Calculated properties

tetragonal Rh$_{2}$CeB$_{2}$C [I4/mmm]; r²SCAN; optical absorption per unit volume of a small spherical particle in water between 400 and 700 nm 15 μm²/μm³; optical absorption per unit volume of a small spherical particle in water between 700 and 1350 nm 4.4 μm²/μm³
tetragonal GaIr$_{4}$Ti$_{5}$ [P4/mmm]; r²SCAN; optical absorption per unit volume of a small spherical particle in water between 400 and 700 nm 12 μm²/μm³; optical absorption per unit volume of a small spherical particle in water between 700 and 1350 nm 5.8 μm²/μm³
tetragonal Ru$_{2}$ThGeSi [I4mm]; r²SCAN; optical absorption per unit volume of a small spherical particle in water between 400 and 700 nm 13 μm²/μm³; optical absorption per unit volume of a small spherical particle in water between 700 and 1350 nm 7.1 μm²/μm³
tetragonal Au$_{2}$Pd$_{8}$As [P4/mmm]; r²SCAN; optical absorption per unit volume of a small spherical particle in water between 400 and 700 nm 19 μm²/μm³; optical absorption per unit volume of a small spherical particle in water between 700 and 1350 nm 4.5 μm²/μm³
rhombohedral Au$_{2}$AgPtSc$_{4}$ [R-3m]; r²SCAN; optical absorption per unit volume of a small spherical particle in water between 400 and 700 nm 28 μm²/μm³; optical absorption per unit volume of a small spherical particle in water between 700 and 1350 nm 7.2 μm²/μm³
orthorhombic Ru$_{5}$Nb$_{2}$Ge [Pbam]; r²SCAN; optical absorption per unit volume of a small spherical particle in water between 400 and 700 nm 5.9 μm²/μm³; optical absorption per unit volume of a small spherical particle in water between 700 and 1350 nm 3.2 μm²/μm³
rhombohedral AuPd$_{2}$W [R-3m]; r²SCAN; optical absorption per unit volume of a small spherical particle in water between 400 and 700 nm 14 μm²/μm³; optical absorption per unit volume of a small spherical particle in water between 700 and 1350 nm 3.4 μm²/μm³
LiCuAu2 [P4/mmm]; r²SCAN; optical absorption per unit volume of a small spherical particle in water between 400 and 700 nm 25 μm²/μm³; optical absorption per unit volume of a small spherical particle in water between 700 and 1350 nm 1.4 μm²/μm³
CuTi4S8 [F-43m]; r²SCAN; optical absorption per unit volume of a small spherical particle in water between 400 and 700 nm 16 μm²/μm³; optical absorption per unit volume of a small spherical particle in water between 700 and 1350 nm 5.2 μm²/μm³
tetragonal In$_{4}$As$_{3}$Te [I-42m]; r2SCAN+rVV10; optical absorption per unit volume of a small spherical particle in water between 400 and 700 nm 4.7 μm²/μm³; optical absorption per unit volume of a small spherical particle in water between 700 and 1350 nm 14 μm²/μm³
BaSr3Pt [I4mm]; r2SCAN+rVV10; optical absorption per unit volume of a small spherical particle in water between 400 and 700 nm 48 μm²/μm³; optical absorption per unit volume of a small spherical particle in water between 700 and 1350 nm 7.3 μm²/μm³
Hf3Ga3Al [Cmcm]; r²SCAN; optical absorption per unit volume of a small spherical particle in water between 400 and 700 nm 14 μm²/μm³; optical absorption per unit volume of a small spherical particle in water between 700 and 1350 nm 6.3 μm²/μm³